Experiment gives undoped SiO2 (quartz, P3121) a band gap of 9.0 eV (approximate). Calculations on a neutral Si interstitial in silica (SiO2) (I4/mcm) (cell size N_atoms = 24) with rev-vdW-DF2 yield a computed widest gap near the Fermi level of 2.212 eV and a computed gap between filled and empty levels of 2.078 eV.
With r2SCAN+D3(BJ), we obtain for a nanosheet of copper(I) sulfate (Cu2SO4) (Fddd) (1-layer) an electron affinity of 3.01 eV.